When thiourea (CH4N2S) [Pnma] is calculated with r2SCAN+rVV10, the shear modulus is 5 GPa and the Young's modulus is 14 GPa. When MoAl7Gd8O24 [P-1] is calculated with r²SCAN, the shear modulus is 107 GPa and the Young's modulus is 274 GPa. We ran r²SCAN on Ni2USi2 [I4/mmm] and found that its shear modulus is 76 GPa and its Young's modulus is 195 GPa. When Ga5Co6Cr [Cmmm] is calculated with r²SCAN, the shear modulus is 92 GPa and the Young's modulus is 237 GPa. When Ga4Sb3As [I-42m] is calculated with r2SCAN+rVV10, the shear modulus is 37 GPa and the Young's modulus is 93 GPa. When Ag2Mg9Ac [I41/amd] is calculated with r²SCAN, the shear modulus is 31 GPa and the Young's modulus is 76 GPa. We ran r2SCAN+rVV10 on TaCu2CsSe4 [Ama2] and found that its shear modulus is 9 GPa and its Young's modulus is 23 GPa. We ran r2SCAN+rVV10 on CuSr2N2 [I4/mmm] and found that its shear modulus is 37 GPa and its Young's modulus is 97 GPa. When Ga7Al24RuN32 [Cm] is calculated with r²SCAN, the shear modulus is 118 GPa and the Young's modulus is 298 GPa. When Fe2GdSiC [Cmcm] is calculated with r²SCAN, the shear modulus is 83 GPa and the Young's modulus is 207 GPa. We ran r²SCAN on ScTiO [P4/nmm] and found that its shear modulus is 75 GPa and its Young's modulus is 193 GPa. We ran r²SCAN on RbFe2Se3 [Cmcm] and found that its shear modulus is 10 GPa and its Young's modulus is 26 GPa. We ran r²SCAN on Ga3Ni20B6 [Fm-3m] and found that its shear modulus is 90 GPa and its Young's modulus is 239 GPa. When CdKAs [P4/nmm] is calculated with r²SCAN, the shear modulus is 17 GPa and the Young's modulus is 44 GPa. We ran r²SCAN on Ag16Hg8CrSi7O32 [P1] and found that its shear modulus is 16 GPa and its Young's modulus is 43 GPa. When Ga8Gd7LaO24 [Cm] is calculated with r²SCAN, the shear modulus is 90 GPa and the Young's modulus is 233 GPa.